{"formula": "ordered Hf0.5Ti0.5N", "sg": "#141", "xc": "r²SCAN", "mass per unit volume [g/cc]": 9.91, "decomposition energy (negative if stable) [meV/atom]": 39, "E_coh per atom [eV per atom]": 7.05, "DOS at the Fermi level [per eV per atom]": 0.38}
{"formula": "Si3As2S3", "sg": "#44", "xc": "r2SCAN+rVV10", "mass per unit volume [g/cc]": 3.19, "decomposition energy (negative if stable) [meV/atom]": 72, "E_coh per atom [eV per atom]": 4.12}
{"formula": "stannous sulfide", "sg": "#5", "xc": "r2SCAN+rVV10", "mass per unit volume [g/cc]": 5.03, "E_coh per atom [eV per atom]": 3.78, "lab value": "SnS (Pnma): cohesive energy = 682 kJ/mol, or 3.53 eV per atom (heats of formation); SnS (herzenbergite, GeS type, Pnma): density = 5.197 g/cm³ (298 K, X-ray diffraction)"}
{"formula": "Mg11Zn(NO3)2(OH)14F8", "sg": "#1", "xc": "r2SCAN+rVV10", "mass per unit volume [g/cc]": 2.65, "decomposition energy (negative if stable) [meV/atom]": 41, "E_coh per atom [eV per atom]": 4.39}
{"formula": "La2AsBr2", "sg": "#166", "xc": "vdW-DF3-opt2", "mass per unit volume [g/cc]": 5.34, "decomposition energy (negative if stable) [meV/atom]": -12, "DOS at the Fermi level [per eV per atom]": 0.36}
{"formula": "LiSr2Al(CN2)4", "sg": "#60", "xc": "r2SCANh", "mass per unit volume [g/cc]": 2.95}
{"formula": "Na2TlW2Mo2O12", "sg": "P-4m2", "xc": "r²SCAN", "mass per unit volume [g/cc]": 7.11, "decomposition energy (negative if stable) [meV/atom]": 65, "E_coh per atom [eV per atom]": 5.55, "DOS at the Fermi level [per eV per atom]": 0.19}
{"formula": "MgMoO4", "sg": "P-1", "xc": "r²SCAN", "mass per unit volume [g/cc]": 2.87, "decomposition energy (negative if stable) [meV/atom]": 26, "E_coh per atom [eV per atom]": 5.58}
{"formula": "LS2", "sg": "#37", "xc": "r²SCAN", "mass per unit volume [g/cc]": 2.46, "decomposition energy (negative if stable) [meV/atom]": -2, "E_coh per atom [eV per atom]": 5.80, "lab value": "density = 2.454 g/cm³ (orthorhombic)"}
{"formula": "Pa3Tc2CoSn3", "sg": "P-62m", "xc": "r²SCAN", "mass per unit volume [g/cc]": 11.73, "decomposition energy (negative if stable) [meV/atom]": 49, "E_coh per atom [eV per atom]": 5.50, "DOS at the Fermi level [per eV per atom]": 0.58}
{"formula": "Ti3Fe2Ru", "sg": "P-3m1", "xc": "r²SCAN", "mass per unit volume [g/cc]": 7.42, "decomposition energy (negative if stable) [meV/atom]": 18, "E_coh per atom [eV per atom]": 5.35, "DOS at the Fermi level [per eV per atom]": 0.20}
{"formula": "CuBe4", "sg": "#82", "xc": "r²SCAN", "mass per unit volume [g/cc]": 3.87, "decomposition energy (negative if stable) [meV/atom]": 5, "E_coh per atom [eV per atom]": 3.91, "DOS at the Fermi level [per eV per atom]": 0.13}
{"formula": "Li2Cu3Ag", "sg": "#166", "xc": "r²SCAN", "mass per unit volume [g/cc]": 5.89, "decomposition energy (negative if stable) [meV/atom]": 57, "E_coh per atom [eV per atom]": 2.97, "DOS at the Fermi level [per eV per atom]": 0.32}
{"formula": "Mg10Ti4TaCO9N5", "sg": "#156", "xc": "r²SCAN", "mass per unit volume [g/cc]": 4.89, "decomposition energy (negative if stable) [meV/atom]": 25, "E_coh per atom [eV per atom]": 5.78, "DOS at the Fermi level [per eV per atom]": 0.14}
{"formula": "rubidium tantalate", "sg": "#227", "xc": "r²SCAN", "mass per unit volume [g/cc]": 6.84, "decomposition energy (negative if stable) [meV/atom]": 7, "E_coh per atom [eV per atom]": 6.29}
{"formula": "Sr3GeN2", "sg": "#127", "xc": "r²SCAN", "mass per unit volume [g/cc]": 4.60, "decomposition energy (negative if stable) [meV/atom]": 51, "E_coh per atom [eV per atom]": 3.85, "DOS at the Fermi level [per eV per atom]": 0.18}